{"formula": "an O vacancy with added 2 H near the interface of amorphous Al2O3 on amorphous SiO2", "case": "2.1 Å into the amorphous Al2O3 from interface 1", "xc": "hybrid DFT (HSE06)", "remark": "one site in one model; an unsure charge correction; a lower structure may be missing; the passivant doesn't stay bonded at the defect; not checked against measurements", "binding energy (positive if bound) relative to 2 separate atoms of interstitial H 2.1 Å into the amorphous Al2O3 (Fermi level at the VBM of amorphous Al2O3) [eV]": -0.83}